In0.1875Ga0.8125As0.5625P0.4375/Al0.5625Ga0.4375As on GaAs(001) by HSE06 with spin–orbit coupling => conduction band lineup (Al₀.₅₆₂₅Ga₀.₄₃₇₅As measured from In₀.₁₈₇₅Ga₀.₈₁₂₅As₀.₅₆₂₅P₀.₄₃₇₅) 0.276 eV, valence band lineup (In₀.₁₈₇₅Ga₀.₈₁₂₅As₀.₅₆₂₅P₀.₄₃₇₅ measured from Al₀.₅₆₂₅Ga₀.₄₃₇₅As) 0.158 eV, calculated bandgap of In₀.₁₈₇₅Ga₀.₈₁₂₅As₀.₅₆₂₅P₀.₄₃₇₅ 1.52 eV, calculated bandgap of Al₀.₅₆₂₅Ga₀.₄₃₇₅As 1.96 eV
tetragonal LaOF(100)/fluorite ThO₂(110), fit 2 by r2SCAN+rVV10 with HSE06 band edges => valence band lineup (LaOF measured from ThO₂) -0.0770 eV, conduction band lineup (LaOF measured from ThO₂) 0.285 eV
orthorhombic Pd₃S(001)/cubic ZnS(110) interface by r2SCAN+rVV10 (remark: this method failed a lab check: work of separation) => work of separation 1.14 J/m²
zinc cobaltite (ZnCo₂O₄) (space group Fd-3m, #227), partner: Pd(001) by r2SCAN+rVV10 => r2SCAN+rVV10 work of adhesion Wad with Pd(001) 2.20 J/m²
TaS₂/1L-PbI₂ by r2SCAN+rVV10 => rigid work of separation 0.205 J/m², interfacial separation d_int 3.48 Å, contact work function 6.11 eV, E_vac(with sheet) − E_vac(without sheet) -0.183 eV
Ta on InGaAs2(001) by DFT (r2SCAN) => interface energy 0.168 J/m²
hexagonal Ru(10-10)/tetragonal Sr₂TiO₄(001) Schottky contact by r2SCAN+rVV10 with HSE06 band edges (remark: this method failed a lab check: a barrier's change between two metals on one substrate) => n-type SBH 0.402 eV, p-type SBH 3.13 eV
Ti₂PtBe (space group Pmmn, #59) by DFT (r2SCAN) => heat of formation -0.56 eV atom⁻¹
WS₂/PtTeS van der Waals heterostructure by r2SCAN+rVV10 => interlayer adhesion energy 16.3 meV/Å², interface spacing 3.36 Å, interfacial dipole shift -0.118 eV
P63mc ZnO(10-10) on Pmn21 AgCd2GaS4(110) by r2SCAN+rVV10 => work of separation 0.771 J/m², shortest film–substrate distance 2.27 Å, interface dipole (ID) -0.408 eV
hexagonal GaN(10-10)/fergusonite NdNbO₄(110), fit 2 by r2SCAN+rVV10 with HSE06 band edges (remark: 4f levels left out) => valence band lineup (GaN measured from NdNbO₄) 1.27 eV, conduction band lineup (GaN measured from NdNbO₄) -0.720 eV
C₄₉-TiSi₂/InP(001) Schottky junction by DFT (r2SCAN) => interface energy 0.510 J/m²
F-43m ZnTe(110) on I-42d CuAlTe2(110) by r2SCAN+rVV10 with HSE06 band edges => valence band lineup (ZnTe measured from CuAlTe₂) -0.165 eV, conduction band lineup (ZnTe measured from CuAlTe₂) -0.242 eV
rutile RuO₂(100)/zinc-blende BeTe(110) interface by r2SCAN+rVV10 (remark: this method failed a lab check: work of separation) => work of separation 1.62 J/m²
rhombohedral Ti₈C₅(0001)/orthorhombic AlGaN₂(010) [wurtzite (10-10)] Schottky contact by r2SCAN+rVV10 with HSE06 band edges (remark: this method failed a lab check: a barrier's change between two metals on one substrate) => n-type SBH 1.69 eV, p-type SBH 2.70 eV
Ru(0001) on TiC(110) (rock salt structure) by r2SCAN+rVV10 => equilibrium interface separation deq 1.41 Å